Computed values

When the aqueous half-reaction [Au(C2O4)(OH)(H2O)] + 2 e⁻ ⇌ [Au(C2O4)(OH)]²⁻ + H2O (ligand, in any protonation state: oxalate) is calculated with r²SCAN-D4/SMD//B3LYP-D4 with 12 explicit outer waters (remark: the method's mean absolute error on like measurements is 0.30 V), the E⁰ vs. standard hydrogen electrode is 0.65 V.

When the aqueous half-reaction [Fe(OH)2(H2O)4]⁺ + H⁺ + e⁻ ⇌ [Fe(OH)(H2O)5]⁺ is calculated with LC-ωPBE-D3(BJ)/SMD//B3LYP-D4 with no outer waters (remark: the same calculation in ωB97M-V/SMD missed its lab check; the method's mean absolute error on like measurements is 0.44 V), the E⁰ vs. standard hydrogen electrode is 1.14 V.

When the aqueous half-reaction [Cu(C6H4NO2)(H2O)4]⁺ + e⁻ ⇌ [Cu(C6H4NO2)(H2O)] + 3 H2O (ligand, in any protonation state: picolinate) is calculated with r²SCAN-D4/SMD//B3LYP-D4 with 12 explicit outer waters (remark: the method's mean absolute error on like measurements is 0.30 V), the E⁰ vs. standard hydrogen electrode is -0.08 V.

When the aqueous half-reaction [VO(OH)(H2O)4]²⁺ + H⁺ + e⁻ ⇌ [VO(H2O)5]²⁺ is calculated with PBE0-D3(BJ)/SMD//B3LYP-D4 with no outer waters (remark: the same calculation in ωB97M-V/SMD missed its lab check; the method's mean absolute error on like measurements is 0.38 V), the E⁰ vs. standard hydrogen electrode is 1.67 V.

When the aqueous half-reaction [Cu(NO3)2(H2O)4] + e⁻ ⇌ [Cu(NO3)2(H2O)2]⁻ + 2 H2O (ligand, in any protonation state: nitrate) is calculated with ωB97M-V/SMD//B3LYP-D4 with no outer waters and a literature proton hydration energy (remark: this method missed its lab check; the method's mean absolute error on like measurements is 0.49 V), the E⁰ vs. standard hydrogen electrode is 0.60 V.

When the aqueous half-reaction [Cu(OH)4]⁻ + H2O + H⁺ + e⁻ ⇌ [Cu(OH)3(H2O)2]⁻ is calculated with ωB97M-V/SMD//B3LYP-D4 with 12 explicit outer waters (remark: the method's mean absolute error on like measurements is 0.19 V), the E⁰ vs. standard hydrogen electrode is 2.07 V.

When the aqueous half-reaction [FeF4(H2O)2]⁻ + e⁻ ⇌ [FeF4]²⁻ + 2 H2O is calculated with PBE0-D3(BJ)/SMD//B3LYP-D4 with no outer waters and a literature proton hydration energy (remark: the same calculation in ωB97M-V/SMD missed its lab check; the method's mean absolute error on like measurements is 0.38 V), the E⁰ vs. standard hydrogen electrode is -0.45 V.

We ran PBE0-D3(BJ)/SMD//B3LYP-D4 with 12 explicit outer waters on the aqueous half-reaction [RuF2(OH)2(H2O)2] + H⁺ + e⁻ ⇌ [RuF2(OH)(H2O)3] (remark: the method's mean absolute error on like measurements is 0.19 V) and found that its E⁰ vs. standard hydrogen electrode is 0.79 V.

We ran ωB97M-V/SMD//B3LYP-D4 with no outer waters and a literature proton hydration energy on the aqueous half-reaction [Cu(C2H3N3)(H2O)5]²⁺ + e⁻ ⇌ [Cu(C2H3N3)(H2O)2]⁺ + 3 H2O (ligand, in any protonation state: 1,2,3-triazole) (remark: this method missed its lab check; the method's mean absolute error on like measurements is 0.49 V) and found that its E⁰ vs. standard hydrogen electrode is 0.82 V.

We ran ωB97M-V/SMD//B3LYP-D4 with 12 explicit outer waters on the aqueous half-reaction [MoOF3(OH)(H2O)]⁻ + H⁺ + e⁻ ⇌ [MoF3(OH)2(H2O)]⁻ (remark: the method's mean absolute error on like measurements is 0.19 V) and found that its E⁰ vs. standard hydrogen electrode is -0.21 V.

We ran ωB97M-V/SMD//B3LYP-D4 with 12 explicit outer waters on the aqueous half-reaction [Sn(H2PO4)(OH)3(H2O)2] + 2 e⁻ ⇌ [Sn(HPO4)(OH)2]²⁻ + 3 H2O (ligand, in any protonation state: phosphate) (remark: the method's mean absolute error on like measurements is 0.19 V) and found that its E⁰ vs. standard hydrogen electrode is -0.16 V.

When the aqueous half-reaction [NiF3(H2O)3] + e⁻ ⇌ [NiF3(H2O)3]⁻ is calculated with PBE0-D3(BJ)/SMD//B3LYP-D4 with 12 explicit outer waters (remark: the method's mean absolute error on like measurements is 0.19 V), the E⁰ vs. standard hydrogen electrode is 2.62 V.

When the aqueous half-reaction [Co(NH3)3(H2O)3]³⁺ + e⁻ ⇌ [Co(NH3)3(H2O)3]²⁺ is calculated with LC-ωPBE-D3(BJ)/SMD//B3LYP-D4 with no outer waters and a literature proton hydration energy (remark: the same calculation in ωB97M-V/SMD missed its lab check; the method's mean absolute error on like measurements is 0.44 V; a species may have a lower form), the E⁰ vs. standard hydrogen electrode is 1.31 V.

We ran ωB97M-V/SMD//B3LYP-D4 with no outer waters and a literature proton hydration energy on the aqueous half-reaction [Fe(CN)(H2O)5]²⁺ + e⁻ ⇌ [Fe(CN)(H2O)5]⁺ (ligand, in any protonation state: cyanide) (remark: this method missed its lab check; the method's mean absolute error on like measurements is 0.49 V) and found that its E⁰ vs. standard hydrogen electrode is 1.78 V.

When the aqueous half-reaction [Cu(C2H3N)(H2O)5]²⁺ + e⁻ ⇌ [Cu(C2H3N)(H2O)3]⁺ + 2 H2O (ligand, in any protonation state: acetonitrile) is calculated with LC-ωPBE-D3(BJ)/SMD//B3LYP-D4 with no outer waters and a literature proton hydration energy (remark: the same calculation in ωB97M-V/SMD missed its lab check; the method's mean absolute error on like measurements is 0.44 V), the E⁰ vs. standard hydrogen electrode is 1.06 V.

We ran r²SCAN-D4/SMD//B3LYP-D4 with no outer waters and a literature proton hydration energy on the aqueous half-reaction [IrCl4(H2O)2] + e⁻ ⇌ [IrCl4(H2O)2]⁻ (remark: the same calculation in ωB97M-V/SMD missed its lab check; the method's mean absolute error on like measurements is 0.26 V) and found that its E⁰ vs. standard hydrogen electrode is 0.98 V.

When the aqueous half-reaction [Ru(NH3)5(H2O)]³⁺ + e⁻ ⇌ [Ru(NH3)5(H2O)]²⁺ is calculated with ωB97M-V/SMD//B3LYP-D4 with 12 explicit outer waters (remark: the method's mean absolute error on like measurements is 0.19 V), the E⁰ vs. standard hydrogen electrode is 0.23 V.

When the aqueous half-reaction [WO2Cl2(H2O)2] + H⁺ + e⁻ ⇌ [WOCl2(OH)(H2O)2] is calculated with PBE0-D3(BJ)/SMD//B3LYP-D4 with 12 explicit outer waters (remark: the method's mean absolute error on like measurements is 0.19 V), the E⁰ vs. standard hydrogen electrode is 0.26 V.

We ran ωB97M-V/SMD//B3LYP-D4 with 12 explicit outer waters on the aqueous half-reaction [Ir(NH3)5(H2O)]⁴⁺ + e⁻ ⇌ [Ir(NH3)5(H2O)]³⁺ (remark: the method's mean absolute error on like measurements is 0.19 V) and found that its E⁰ vs. standard hydrogen electrode is 2.34 V.

When the aqueous half-reaction [WO2(OH)2(H2O)2] + e⁻ ⇌ [WO(OH)4(H2O)]⁻ is calculated with r²SCAN-D4/SMD//B3LYP-D4 with 12 explicit outer waters (remark: the method's mean absolute error on like measurements is 0.30 V), the E⁰ vs. standard hydrogen electrode is -1.03 V.

We ran ωB97M-V/SMD//B3LYP-D4 with no outer waters and a literature proton hydration energy on the aqueous half-reaction [Co(OH)4(H2O)2]⁻ + e⁻ ⇌ [Co(OH)4]²⁻ + 2 H2O (remark: this method missed its lab check; the method's mean absolute error on like measurements is 0.49 V) and found that its E⁰ vs. standard hydrogen electrode is 0.80 V.

When the aqueous half-reaction [SnCl3(OH)3]²⁻ + 2 H⁺ + 2 e⁻ ⇌ [SnCl3(OH)]²⁻ + 2 H2O is calculated with ωB97M-V/C-PCM//B3LYP-D4 with no outer waters (remark: the same calculation in ωB97M-V/SMD missed its lab check), the E⁰ vs. standard hydrogen electrode is 0.31 V.

When the aqueous half-reaction [Co(H2O2)(O2)(H2O)4]⁺ + e⁻ ⇌ [Co(HO2)2(H2O)3] + H2O (ligand, in any protonation state: peroxide) is calculated with r²SCAN-D4/SMD//B3LYP-D4 with no outer waters and a literature proton hydration energy (remark: the same calculation in ωB97M-V/SMD missed its lab check; the method's mean absolute error on like measurements is 0.26 V; a ligand is largely a radical, so the oxidation state is only formal), the E⁰ vs. standard hydrogen electrode is 0.50 V.

We ran PBE0-D3(BJ)/SMD//B3LYP-D4 with 12 explicit outer waters on the aqueous half-reaction [MoO3F2(H2O)]²⁻ + e⁻ ⇌ [MoO2F2(OH)2]³⁻ (remark: the method's mean absolute error on like measurements is 0.19 V) and found that its E⁰ vs. standard hydrogen electrode is -0.96 V.

When the aqueous half-reaction [SbCl(OH)5]⁻ + 2 H⁺ + 2 e⁻ ⇌ [SbCl(OH)3]⁻ + 2 H2O is calculated with DLPNO-CCSD(T)/CBS//B3LYP-D4 plus ωB97M-V/SMD solvation with no outer waters (remark: the same calculation in ωB97M-V/SMD missed its lab check; the method's mean absolute error on like measurements is 0.29 V), the E⁰ vs. standard hydrogen electrode is 0.61 V.

We ran ωB97M-V/SMD//B3LYP-D4 with no outer waters and a literature proton hydration energy on the 1e⁻ reduction of aqueous [Ir(OH)₃(H₂O)₃]⁺ (remark: this method missed its lab check; the method's mean absolute error on like measurements is 0.49 V) and found that its E⁰ vs. standard hydrogen electrode is 0.82 V.

When the reduction half-reaction [WO₂(OH)(H₂O)₃]⁺ + H⁺ + e⁻ ⇌ [WO(OH)₂(H₂O)₃]⁺ in aqueous solution is calculated with PBE0-D3(BJ)/SMD//B3LYP-D4 with no outer waters (remark: the same calculation in ωB97M-V/SMD missed its lab check; the method's mean absolute error on like measurements is 0.38 V), the E⁰ vs. standard hydrogen electrode is -0.30 V.

We ran PBE0-D3(BJ)/SMD//B3LYP-D4 with 12 explicit outer waters on the aqueous half-reaction [Ru(C3H4N2)(H2O)5]³⁺ + e⁻ ⇌ [Ru(C3H4N2)(H2O)5]²⁺ (ligand, in any protonation state: imidazole) (remark: the method's mean absolute error on like measurements is 0.19 V) and found that its E⁰ vs. standard hydrogen electrode is 0.31 V.

When the aqueous half-reaction [CeF5(H2O)2]⁻ + e⁻ ⇌ [CeF5]²⁻ + 2 H2O is calculated with PBE0-D3(BJ)/SMD//B3LYP-D4 with no outer waters and a literature proton hydration energy (remark: the same calculation in ωB97M-V/SMD missed its lab check; the method's mean absolute error on like measurements is 0.38 V), the E⁰ vs. standard hydrogen electrode is 0.20 V.

When the aqueous half-reaction [VOCl(H2O)4]⁺ + H⁺ + e⁻ ⇌ [VCl(OH)(H2O)4]⁺ is calculated with r²SCAN-D4/SMD//B3LYP-D4 with no outer waters (remark: the same calculation in ωB97M-V/SMD missed its lab check; the method's mean absolute error on like measurements is 0.26 V), the E⁰ vs. standard hydrogen electrode is 0.06 V.

We ran DLPNO-CCSD(T)/CBS//B3LYP-D4 plus ωB97M-V/SMD solvation with no outer waters and a literature proton hydration energy on the aqueous half-reaction [Te(OH)6] + 2 e⁻ ⇌ [TeO2(OH)2]²⁻ + 2 H2O (remark: the same calculation in ωB97M-V/SMD missed its lab check; the method's mean absolute error on like measurements is 0.29 V) and found that its E⁰ vs. standard hydrogen electrode is 0.16 V.

We ran ωB97M-V/SMD//B3LYP-D4 with 12 explicit outer waters on the aqueous half-reaction [Cu(C10H12N2O8)]²⁻ + H2O + e⁻ ⇌ [Cu(C10H12N2O8)(H2O)]³⁻ (ligand, in any protonation state: ethylenediaminetetraacetate) (remark: the method's mean absolute error on like measurements is 0.19 V) and found that its E⁰ vs. standard hydrogen electrode is -0.57 V.